HSE06 predicts that TlGeBr3 (space group Pna21) has a theoretical E_gap of 2.60 eV.
HSE06 gives Li3PS4 (space group R3c) a theoretical E_gap of 3.25 eV.
r²SCAN+U+rVV10 gives strontium manganese tantalum oxide (Sr2MnTaO6) (space group I4/m) a theoretical E_gap of 0.92 eV.
HSE06 gives KAgPtF6 (space group P3m1) a theoretical E_gap of 4.50 eV.